{"compound": "orthorhombic Zn₂NCl", "space_group": "No. 33", "method": "r2SCAN+rVV10", "bulk modulus [GPa]": 56}
{"compound": "Li3SbS4", "space_group": "Pmn21", "method": "GGA-PBE", "density [g/cm³]": 2.51, "energy above competing phases [meV/atom]": -11, "cohesive energy [eV/atom]": 3.33}
{"compound": "K2NiF6", "space_group": "Fm-3m", "method": "HSE", "calculated least direct gap [eV]": 4.75, "density [g/cm³]": 3.01}
{"compound": "triclinic RuMo₂Se₄", "space_group": "No. 2", "method": "r²SCAN", "shear modulus [GPa]": 31, "Young's modulus [GPa]": 77}